Computed values

Q: What does DFT (r2SCAN) give for LaTiN2 in Pnma?
A: The mass density is 6.53 g/cm³, the E_compound − E_competing phases is 51 meV/atom, the cohesive energy of the solid is 6.23 eV atom⁻¹ and the density of states at the Fermi level is 0.41 per eV per atom.

Q: What does DFT (r2SCAN) give for the (110) facet of RbGeF3 in Pna21?
A: The specific surface energy is 0.22 J/m^2.